Computed values

formula  symmetry  case  theory  remark  specific surface energy [J/m^2]
Ir-Ni compound Ir₄Ni₅  I4/mmm, no. 139  (110) face, 11.0 Å slab  DFT-HSE06  doubtful: it includes the strain energy of another functional's geometry  2.7
La3Cu  P4/mmm  (110) surface, 5.1 Å film  r2SCAN+SOC  -  0.7
In₃Ga₂PSb₄(010) slab  Imm2, no. 44  8.8 Å slab  DFT (LDA)  doubtful: it includes the strain energy of another functional's geometry  0.6
L10 PdCd(110) slab  -  8.5 Å slab  DFT-r2SCAN  -  1.2
Ga₂Al₃O₈ (gallium aluminum oxide)  C2/m, no. 12  (100) face, 13.5 Å slab  DFT (LDA)  doubtful: it includes the strain energy of another functional's geometry  1.2
rock-salt PbPo(110) slab  -  13.9 Å slab  DFT-HSE06  doubtful: it includes the strain energy of another functional's geometry  0.2
Mo-Ir-Cu-Al compound MoIr₄Cu₃Al₄  C2, no. 5  (100) face, 8.1 Å slab  DFT-r2SCAN  -  2.2
Nb-Rh compound NbRh  P2/m, no. 10  (001) face, 11.3 Å slab  PET-OMAD-S (machine-learned potential)  -  2.1
CdHg₂SeTe₂(100) slab  Imm2, no. 44  4.5 Å slab  DFT-r2SCAN  -  0.2
Co-Cu-In-Bi compound CoCuInBi  Pmc2₁, no. 26  (010) face, 5.5 Å slab  DFT-r2SCAN  doubtful: it includes the strain energy of another functional's geometry  0.3
V₂TiMoO₈ (vanadium titanium molybdenum oxide)  Immm, no. 71  (001) face, 9.8 Å slab  DFT-r2SCAN  -  0.6
purple plague (AuAl₂)  Fm3̄m, no. 225  (311) face, 9.1 Å slab  DFT-r2SCAN  -  1.6
Ta-Nb-Rh compound Ta₄Nb₅Rh  P4/mmm, no. 123  (101) face, 9.6 Å slab  DFT-PBEsol  -  2.8
Ca₂RhGeSn(010) slab  C2/m, no. 12  6.6 Å slab  PET-MAD-S 1.6 (machine-learned potential)  -  1.1
In₃GaPAs₃(010) slab  Cm, no. 8  6.3 Å slab  DFT-PBEsol  -  0.6
Co-Cu compound Co₇Cu  Imm2, no. 44  (100) face, 6.1 Å slab  DFT-r2SCAN  -  2.4